Relaxed structures from a DFT study of Si on C's site near the interface of SiO2 on the polar faces of 4H-SiC (model 3)

They can include metastable forms and reference structures, such as a clean host or a free molecule. Learned potentials proposed many of the starting structures, and made any amorphous part.

A periodic cell (C181H16O124Si239, charge +2), relaxed in HSE06:
560
Lattice="10.6704 11.089 0 -11.524 11.089 0 -0.2774 0.1456 26.3739" pbc="T T T"
C 4.105 4.497 0.614
C 3.284 7.472 0.591
C -5.65 9.626 0.608
Si -3.421 11.888 0.628
C 3.703 15.587 0.604
C 2.833 18.573 0.574
C -0.974 2.992 0.741
C -4.777 6.705 0.743
C 5.524 9.638 0.688
C 7.608 11.866 0.689
C -6.598 12.644 0.693
C 4.617 12.613 0.71
C -1.301 14.185 0.727
C 6.715 14.846 0.669
C -4.412 14.929 0.65
C 0.034 0.047 0.757
C 1.918 2.186 0.763
C 1.155 5.211 0.756
C -1.778 5.916 0.799
C 6.308 6.739 0.771
C 0.354 8.16 0.798
C -2.536 8.866 0.826
C 8.519 8.983 0.818
C -8.699 10.415 0.831
C 2.47 10.396 0.819
C -0.272 11.113 0.764
C 1.564 13.281 0.773
C 0.758 16.343 0.751
C -2.221 17.071 0.783
C -0.093 19.267 0.794
Si -2.245 4.211 1.334
Si 2.857 5.742 1.279
Si -6.115 7.915 1.262
Si 5.01 7.952 1.319
Si -6.939 10.897 1.286
Si 4.224 10.881 1.287
Si 9.344 12.34 1.29
Si -1.43 12.441 1.32
Si 6.322 13.111 1.319
Si -4.983 13.293 1.32
Si 3.318 13.846 1.254
Si -7.88 13.862 1.26
Si -2.658 15.353 1.317
Si -5.701 16.125 1.307
Si 5.431 16.061 1.298
Si 2.456 16.839 1.271
Si 0.704 3.496 1.356
Si -0.096 6.442 1.38
Si -3.044 7.126 1.357
Si 2.05 8.651 1.374
Si -0.84 9.425 1.427
Si -3.98 9.904 1.374
Si 7.185 10.176 1.383
Si 0.371 14.642 1.362
Si -0.523 17.557 1.374
Si -3.492 18.305 1.352
Si 1.596 19.751 1.377
Si -1.293 20.534 1.418
Si -9.914 11.633 1.631
Si 1.297 11.62 1.64
C 0.744 3.497 3.241
C -2.24 4.226 3.224
C 2.885 5.731 3.185
C -3.074 7.201 3.233
C -6.084 7.944 3.168
C 5.011 7.942 3.208
C -3.932 10.147 3.229
C 7.173 10.158 3.249
C -6.93 10.889 3.187
C 4.182 10.886 3.2
C -1.765 12.374 3.205
C 9.307 12.358 3.209
C -4.805 13.122 3.193
C 6.31 13.109 3.205
C -7.812 13.856 3.175
C 3.311 13.852 3.173
C 0.342 14.597 3.242
C -2.664 15.331 3.201
C -5.667 16.074 3.191
C 5.441 16.068 3.188
C 2.469 16.824 3.177
C -3.503 18.306 3.232
C -0.093 6.456 3.257
C 2.05 8.667 3.258
C -0.905 9.424 3.287
C -0.518 17.55 3.252
C 1.617 19.755 3.258
C -1.342 20.512 3.289
C -9.909 11.63 3.418
C 1.214 11.631 3.421
Si 2.449 4.006 3.843
Si -3.516 5.461 3.846
Si 4.581 6.221 3.841
Si -5.229 11.384 3.829
Si -3.077 13.611 3.82
Si 8.019 13.59 3.848
Si 5.024 14.344 3.826
Si -6.107 14.363 3.835
Si 2.054 15.097 3.841
Si -3.946 16.57 3.836
Si 4.167 17.304 3.826
Si 0.31 1.79 3.917
Si -0.533 4.733 3.871
Si 1.614 6.946 3.877
Si -1.364 7.689 3.885
Si -4.376 8.403 3.856
Si 6.727 8.431 3.857
Si -7.352 9.165 3.855
Si 3.751 9.171 3.87
Si -2.203 10.645 3.857
Si 8.885 10.648 3.883
Si 5.886 11.385 3.855
Si -8.185 12.139 3.891
Si 2.944 12.139 3.901
Si -0.073 12.892 3.927
Si -0.949 15.831 3.864
Si 1.191 18.034 3.873
Si -1.793 18.785 3.885
Si 0.785 9.884 3.954
Si 0.343 20.973 3.952
C 2.463 4.001 5.737
C -3.514 5.471 5.734
C 4.59 6.216 5.73
C -4.371 8.422 5.737
C 6.726 8.425 5.744
C -7.35 9.171 5.746
C -2.224 10.647 5.745
C -5.217 11.382 5.719
C 5.882 11.381 5.743
C -3.082 13.599 5.714
C 8.017 13.596 5.74
C -6.081 14.346 5.72
C 5.025 14.345 5.72
C 2.047 15.091 5.735
C -0.946 15.827 5.75
C -3.942 16.562 5.727
C 4.169 17.307 5.72
C 0.325 1.785 5.791
C -0.521 4.739 5.758
C 1.616 6.952 5.764
C -1.373 7.694 5.768
C 3.745 9.173 5.759
C 0.769 9.9 5.819
C 8.875 10.643 5.769
C -8.19 12.132 5.77
C 2.915 12.134 5.778
C -0.092 12.876 5.791
C 1.192 18.038 5.76
C -1.799 18.781 5.769
C 0.34 20.987 5.819
Si -4.795 13.109 6.341
Si 0.76 3.512 6.392
Si -2.228 4.238 6.362
Si 2.891 5.72 6.38
Si -0.089 6.463 6.392
Si -3.082 7.194 6.369
Si -6.08 7.933 6.371
Si 5.019 7.935 6.375
Si 2.049 8.667 6.416
Si -0.947 9.413 6.41
Si -3.935 10.147 6.361
Si 7.163 10.145 6.375
Si -6.92 10.891 6.377
Si 4.183 10.891 6.39
Si -9.909 11.639 6.409
Si 1.198 11.639 6.412
Si -1.804 12.372 6.375
Si 9.292 12.369 6.39
Si 6.305 13.108 6.354
Si -7.783 13.861 6.373
Si 3.327 13.863 6.375
Si 0.342 14.607 6.388
Si -2.655 15.331 6.351
Si -5.654 16.075 6.351
Si 5.446 16.071 6.351
Si 2.47 16.811 6.376
Si -0.515 17.553 6.389
Si -3.511 18.287 6.368
Si 1.621 19.756 6.41
Si -1.375 20.501 6.417
C -2.22 4.245 8.238
C -3.078 7.2 8.246
C -3.934 10.137 8.245
C -1.802 12.366 8.246
C -4.797 13.103 8.219
C 6.3 13.104 8.232
C -7.785 13.858 8.248
C 3.315 13.859 8.25
C -2.647 15.332 8.228
C -5.656 16.071 8.231
C 5.441 16.072 8.232
C -3.504 18.287 8.246
C 0.767 3.511 8.275
C 2.888 5.722 8.265
C -0.084 6.473 8.277
C -6.081 7.931 8.254
C 5.015 7.93 8.258
C -9.054 8.672 8.294
C 2.041 8.672 8.298
C -0.948 9.418 8.295
C 7.163 10.135 8.257
C -6.927 10.888 8.255
C 4.17 10.888 8.266
C -9.912 11.64 8.297
C 1.187 11.64 8.297
C 9.296 12.365 8.259
C 0.343 14.6 8.27
C 2.464 16.812 8.261
C -0.509 17.561 8.273
C -1.372 20.504 8.301
Si -3.936 3.749 8.833
Si -4.362 14.838 8.827
Si 2.046 2.279 8.92
Si -0.945 2.999 8.876
Si 4.157 4.486 8.886
Si 1.185 5.236 8.913
Si -1.792 5.976 8.879
Si -4.783 6.709 8.864
Si 6.314 6.709 8.865
Si 3.312 7.435 8.924
Si 0.335 8.194 8.944
Si -2.648 8.913 8.915
Si -5.645 9.655 8.879
Si 5.452 9.653 8.886
Si -8.632 10.399 8.914
Si 2.466 10.398 8.918
Si -0.528 11.144 8.926
Si 10.568 11.142 8.932
Si -3.509 11.867 8.853
Si 7.588 11.866 8.863
Si -6.515 12.622 8.866
Si 4.584 12.622 8.873
Si 1.623 13.369 8.918
Si -1.371 14.089 8.867
Si 3.732 15.575 8.887
Si 0.761 16.326 8.909
Si -2.218 17.064 8.874
Si 2.886 18.525 8.921
Si -0.09 19.282 8.944
Si -3.074 20 8.919
C -0.944 2.988 10.75
C -3.932 3.751 10.692
C -4.775 6.712 10.737
C -3.516 11.854 10.723
C 7.581 11.853 10.73
C -6.526 12.62 10.746
C -1.37 14.077 10.742
C -4.358 14.839 10.687
C -5.202 17.799 10.738
C 1.18 5.24 10.808
C -1.775 5.981 10.759
C 3.302 7.429 10.828
C -2.638 8.902 10.826
C -5.649 9.647 10.761
C 5.448 9.644 10.766
C -8.636 10.403 10.806
C 2.461 10.402 10.808
C -11.633 11.15 10.838
C -0.537 11.152 10.833
C 4.572 12.62 10.751
C -9.474 13.375 10.824
C 1.624 13.375 10.821
C -7.376 15.574 10.776
C 3.722 15.575 10.776
C 0.754 16.328 10.804
C -2.201 17.068 10.755
C 2.877 18.519 10.826
C -3.064 19.988 10.828
C 0.34 8.209 10.86
C -0.084 19.295 10.859
Si -2.213 4.244 11.301
Si -5.219 4.983 11.297
Si -4.798 13.106 11.271
Si 6.299 13.106 11.276
Si -2.639 15.332 11.295
Si -5.646 16.071 11.295
Si 0.742 3.514 11.406
Si -3.07 7.155 11.429
Si -6.069 7.916 11.381
Si 5.027 7.914 11.385
Si -3.938 10.136 11.379
Si 7.159 10.133 11.382
Si -6.921 10.889 11.385
Si 4.178 10.888 11.388
Si -9.913 11.646 11.434
Si 1.185 11.646 11.431
Si -1.853 12.379 11.417
Si 9.243 12.378 11.424
Si 0.317 14.602 11.401
Si -3.496 18.243 11.427
Si 2.875 5.7 11.472
Si -0.083 6.477 11.458
Si -9.043 8.694 11.487
Si 2.054 8.695 11.488
Si -0.945 9.437 11.508
Si -7.759 13.865 11.464
Si 3.34 13.865 11.464
Si 2.448 16.789 11.469
Si -0.509 17.564 11.455
Si -1.371 20.523 11.508
C -2.187 4.256 13.12
C -5.239 4.989 13.11
C -4.804 13.085 13.079
C 6.293 13.085 13.082
C -2.613 15.343 13.114
C -5.665 16.076 13.108
C 0.712 3.521 13.284
C -6.065 7.883 13.253
C 5.032 7.878 13.256
C -3.952 10.111 13.256
C 7.145 10.106 13.254
C -6.902 10.884 13.27
C 4.198 10.882 13.27
C -9.914 11.68 13.315
C 1.185 11.679 13.311
C -1.91 12.393 13.342
C 9.186 12.391 13.347
C 0.287 14.608 13.279
C -3.493 18.192 13.35
C 2.866 5.678 13.429
C -0.06 6.491 13.374
C -3.067 7.107 13.352
C -9.013 8.724 13.423
C 2.086 8.724 13.421
C -7.724 13.871 13.445
C 3.374 13.871 13.441
C 2.438 16.767 13.425
C -0.487 17.576 13.372
C -0.94 9.463 13.468
C -1.366 20.548 13.465
Si 0.241 1.799 13.832
Si -2.813 2.657 13.845
Si 6.745 8.348 13.831
Si -4.352 8.351 13.829
Si -5.195 11.425 13.763
Si 5.906 11.422 13.767
Si -0.182 12.885 13.825
Si -3.238 13.746 13.839
Si 4.206 17.23 13.846
Si -0.583 4.764 13.877
Si -3.558 5.265 13.864
Si 4.634 6.136 13.852
Si -8.161 12.112 13.912
Si 2.939 12.112 13.909
Si -5.871 14.391 13.872
Si 5.227 14.391 13.874
Si -1.007 15.847 13.87
Si -3.983 16.354 13.859
Si 2.391 3.916 14.031
Si 1.65 7 14.027
Si -1.381 7.685 14.003
Si -7.238 9.161 13.952
Si 3.862 9.16 13.953
Si -2.315 10.666 13.987
Si 8.782 10.659 13.987
Si 1.967 15.003 14.026
Si 1.221 18.087 14.025
Si -1.807 18.772 14.001
Si -10.292 9.995 14.054
Si 0.81 9.995 14.054
C -3.932 3.733 15.086
C -4.356 14.82 15.083
O 0.094 1.873 15.443
O 6.042 11.646 15.381
O -5.067 11.654 15.383
O -0.326 12.952 15.437
O -0.895 4.836 15.506
O 4.848 5.918 15.466
H -1.401 7.658 15.485
O 6.712 8.236 15.454
O -4.382 8.254 15.456
O -8.104 11.92 15.537
O 2.998 11.923 15.531
O -1.314 15.903 15.502
O 4.414 17.034 15.458
H -1.825 18.739 15.483
O -6.864 9.135 15.585
O 4.237 9.136 15.583
O -2.635 10.692 15.63
O 8.469 10.664 15.621
O 2.051 3.642 15.663
O 1.759 7.206 15.666
O 1.01 10.244 15.699
O -10.1 10.25 15.701
O 1.629 14.724 15.659
O 1.321 18.288 15.666
H -3.928 3.727 16.171
H -4.352 14.823 16.168
Si -3.99 11.085 16.437
Si 7.125 11.087 16.441
Si 1.011 2.661 16.505
Si -5.544 8.727 16.473
Si 5.559 8.733 16.474
Si 0.602 13.728 16.497
Si 1.97 11.249 16.579
Si -9.149 11.263 16.578
Si 4.266 17.13 17.05
Si -0.596 4.89 17.09
Si 4.687 6.047 17.054
Si -1.008 15.942 17.082
Si 1.841 6.769 17.22
Si 1.41 17.844 17.216
O -4.803 9.939 17.266
O 6.31 9.934 17.26
O 1.284 12.53 17.322
O -9.821 12.55 17.325
O 0.005 3.443 17.499
O 0.564 5.891 17.495
O 3.156 5.889 17.48
O -5.879 7.518 17.491
O 5.215 7.52 17.487
O -3.636 12.249 17.505
O 7.512 12.255 17.469
O -0.409 14.499 17.499
O 0.14 16.953 17.495
O 2.734 16.983 17.481
O -8.429 10.523 17.816
O 2.699 10.517 17.808
O -6.066 15.94 17.811
O 5.04 15.921 17.763
O -1.789 5.491 18.017
O -2.207 16.494 18.028
O 1.804 7.849 18.425
O 1.356 18.923 18.426
Si 7.176 12.739 18.948
Si -4.006 12.743 18.957
O -4.581 14.23 19.033
O 6.57 14.234 18.963
Si -5.88 15.191 19.215
Si 5.262 15.154 19.161
Si -1.491 6.265 19.435
O -0.613 7.646 19.441
Si -8.593 10.5 19.417
Si 2.553 10.519 19.416
Si -1.946 17.275 19.443
O -1.048 18.637 19.453
O -7.126 14.246 19.647
O 4.005 14.238 19.609
Si 0.89 8.211 19.721
O -5.029 11.735 19.736
O 6.12 11.744 19.681
Si 0.432 19.261 19.72
O -9.999 9.787 19.843
O 1.128 9.823 19.838
O 8.557 12.735 19.795
O -7.313 9.617 19.931
O 3.802 9.612 19.924
O -2.676 12.66 19.89
O -3.406 17.714 19.945
O -2.945 6.666 20.009
O -8.526 11.996 20.072
O 2.598 12.012 20.059
O -5.146 5.186 20.294
O -0.697 5.171 20.347
O -1.238 16.15 20.409
O -5.591 16.277 20.37
O -5.254 7.832 20.506
O 5.845 7.852 20.486
Si 3.401 13.243 20.743
Si -4.355 6.503 20.762
Si -7.796 13.267 20.753
Si -4.788 17.631 20.758
Si -6.393 8.849 21.012
Si 4.758 8.927 21.028
O 1.346 7.628 21.178
O 0.872 18.685 21.181
Si -5.446 11.598 21.265
Si 5.849 11.673 21.285
Si 8.595 12.819 21.4
Si -2.494 12.717 21.451
O 4.584 12.604 21.643
O 5.58 10.141 21.734
O -6.598 12.611 21.68
O -1.744 3.236 21.847
Si -0.784 4.528 21.82
O -5.593 10.093 21.757
O -8.685 14.126 21.768
O 2.482 14.106 21.753
Si -1.204 15.509 21.881
O -7.342 8.06 22.026
O 3.808 8.112 22.041
O -1.546 11.568 22
O 9.686 11.814 22.029
O 7.156 12.328 21.983
O -2.146 14.16 21.981
O 2.763 5.687 22.1
O 2.277 16.748 22.099
O -4.098 12.249 22.208
O -4.053 6.306 22.346
Si 2.459 7.271 22.297
O -4.394 17.49 22.326
Si 1.97 18.323 22.305
O 0.638 4.165 22.47
O 0.237 15.131 22.458
Si 2.235 4.26 22.64
Si 1.847 15.288 22.634
O -1.482 5.647 22.743
O -1.912 16.537 22.867
O -2.132 9.398 23.314
O 8.72 9.7 23.279
Si -2.911 5.898 23.403
Si -3.287 17.124 23.424
Si -1.58 10.896 23.466
Si 9.486 11.117 23.463
O 2.033 7.581 23.87
Si -4.232 12.165 23.939
O 1.544 18.668 23.864
O -11.237 11.056 24.126
O 2.662 4.176 24.215
O -0.172 11.155 24.158
O 2.284 15.246 24.208
O -2.791 18.406 24.239
O -2.758 11.66 24.331
O -3.266 4.698 24.389
O -2.687 7.125 24.414
O -4.603 8.873 24.442
O -5.449 11.255 24.449
Si -3.443 19.848 24.426
Si -3.012 8.661 24.467
O 8.597 11.985 24.49
O -3.884 16.108 24.505
O 6.487 8.549 24.562
O -7.166 9.087 24.628
O -4.288 13.586 24.604
O -6.314 15.099 24.622
O 4.868 15.283 24.602
O 3.998 9.06 24.695
O 6.017 11.014 24.666
O 6.542 13.422 24.705
O 3.614 17.491 24.747
O 4.086 6.357 24.76
Si -7.966 7.718 25.041
Si 3.876 4.786 25.119
Si 3.19 7.695 25.055
Si -5.794 9.751 25.117
Si 3.484 15.908 25.108
Si 5.418 9.616 25.214
Si 7.153 12.046 25.215
Si 6.319 14.914 25.188
Si -4.815 15.016 25.192
Si -10.713 11.49 25.579
Si 0.468 11.511 25.596
O 1.352 1.97 25.736
O 0.972 13.082 25.744
O -2.473 9.305 25.83
O 8.555 9.428 25.809
O -9.359 10.561 25.797
O 1.803 10.568 25.777
H -1.216 3.166 26.018
H 0.819 5.349 26.033
H -5.024 6.834 26.022
H 4.35 12.744 25.986
H -6.859 12.789 25.971
H -1.53 14.326 26.006
H 0.42 16.462 26.028
H -2.032 6.076 26.084
H 6.046 6.879 26.051
H 0.073 8.317 26.076
H -2.46 17.247 26.068
H -0.377 19.425 26.071
